DFT results

## cubic PtPdSi (F-43m)
PBE results
formation energy: -0.68 eV/atom

## orthorhombic Pt2GaBi (Pmmn)
PBEsol results
formation energy: -0.42 eV/atom

## orthorhombic CuBiOCl2 (Cmcm)
MACE-MPA-0+D3(BJ) (machine-learned potential) results
formation energy: -0.91 eV/atom

## orthorhombic Y2Al3N5 (Immm)
PBEsol results
formation energy: -1.27 eV/atom

## In3Al2As2Sb3 (Imm2)
LDA results
formation energy: -0.17 eV/atom

## Sr2PbSnF8 (P4mm)
PET-MAD-S 1.6+D3(BJ) (machine-learned potential) results
formation energy: -3.35 eV/atom

## orthorhombic Cu3Mn (Pmmm)
PBEsol results
remark: not the ground state
formation energy: 0.14 eV/atom

## monoclinic Li2CrO3 (Cc)
PBEsol results
remark: doubtful: it includes the strain energy of another functional's geometry
formation energy: -2.08 eV/atom

## tetragonal ordered Cd0.2Zn0.8S (I-4m2)
PBE results
formation energy: -0.76 eV/atom

## monoclinic Ce3ZrO8 (C2/m)
r2SCAN results
formation energy: -3.68 eV/atom

## monoclinic LuScSi2O7 (C2)
RPBE results
remark: doubtful: it includes the strain energy of another functional's geometry
formation energy: -2.94 eV/atom

## rhombohedral SiC (silicon carbide) (R3m)
PBEsol results
formation energy: 0.47 eV/atom
lab value: SiC (3C, F-43m): formation enthalpy = -62.7 kJ/mol, or -0.325 eV/atom (298 K)